Computed values

orthorhombic Cu$_2$SrBaO$_4$(001) in Amm2, outermost layer O, subsurface Ba, from the bulk band edges; HSE; EA 0.3 eV
Tl2CO3 in C2/m, (100) surface, ending in Tl over Tl and CO3, from the bulk band edges; r2SCAN+rVV10; EA 2.4 eV
CuZn2AlS4 in I-42m, (110) surface, ending in Zn2S2 over CuAlS2, from the bulk band edges; r²SCAN; EA 3.5 eV
triclinic AgC$_2$S$_2$O$_6$F$_6$(010) in P$\bar{1}$, outermost layer O, subsurface F, from the bulk band edges; r2SCAN+rVV10; EA 7.4 eV
monoclinic VY$_2$O$_5$(20$\bar{1}$) in C2/c, outermost layer O, subsurface O, from the bulk band edges; r2SCAN+U; EA 2.8 eV
triclinic RbSb$_2$PO$_{12}$S$_2$(001) in P$\bar{1}$, outermost layer half a layer of O, subsurface S, 2 O, half a layer of O and Rb, from the bulk band edges; HSE; EA 3.4 eV
NbS$_3$-I(001) in P$\bar{1}$, outermost layer 2 S, subsurface 2 S and Nb, from the bulk band edges; HSE; EA 4.2 eV
tetragonal Al$_2$Sr$_3$O$_6$(101) in I4/mmm, outermost layer AlO, subsurface O, from the bulk band edges; r²SCAN; EA 1.7 eV